HSE06 + SOC run on junction between GaAs and AlAs₀.₄₃₇₅P₀.₁₈₇₅Sb₀.₃₇₅, strained to GaAs (001) finished: conduction band lineup (AlAs₀.₄₃₇₅P₀.₁₈₇₅Sb₀.₃₇₅ measured from GaAs) = 0.0111 eV, theoretical bandgap of GaAs = 1.30 eV, theoretical bandgap of AlAs₀.₄₃₇₅P₀.₁₈₇₅Sb₀.₃₇₅ = 1.20 eV